crystal	symmetry	system	method	remark	principal ²⁹Si hyperfine value (smallest in size) [MHz]	principal ²⁹Si hyperfine value (middle in size) [MHz]	principal ²⁹Si hyperfine value (largest in size) [MHz]
4H-carborundum	-	phosphorus-carbon pair (P_Si–C_i), 4H polytype, charge 0, spin 1/2, on the hexagonal site of Si, about Cs symmetry, nucleus: Si with 4 C at 1.83 to 1.89 Å, 3.62 Å from the atom with the most spin, mean of 2 alike	HSE06 hybrid DFT	the isotropic part lacks core polarization	-12.0	-12.1	-15.0
α-quartz silicon(IV) oxide	P3221, #154	boron-tin pair (B_Si–Sn_Si), charge 0, spin 1/2, about C1 symmetry, nucleus: Si with 4 O at 1.61 to 1.63 Å, 3.86 Å from the atom with the most spin	HSE06 hybrid DFT	the isotropic part lacks core polarization	0.80	1.31	1.33
diamond cubic elemental silicon	Fd-3m, #227	carbon interstitial defect (C_i), charge +1, spin 1/2, about C2v symmetry, nucleus: Si with 4 Si at 2.34 to 2.36 Å, 6.77 Å from the atom with the most spin, mean of 4 alike	HSE06 hybrid DFT	the isotropic part lacks core polarization	-3.32	-3.50	-4.25
zinc-blende Si0.5Ge0.5	F-43m, #216	carbon interstitial defect (C_i), an ordered alloy, charge +1, spin 1/2, about C2v symmetry, nucleus: Si with 4 Ge at 2.39 to 2.40 Å, 9.17 Å from the atom with the most spin, mean of 4 alike	HSE06 hybrid DFT	sensitive to the k-mesh; the isotropic part lacks core polarization	-3.90	-4.09	-5.06